DFT results

Rh4GaAl3 in P4/mmm
functional: MACE-MPA-0 (machine-learned potential)
K0: 201 GPa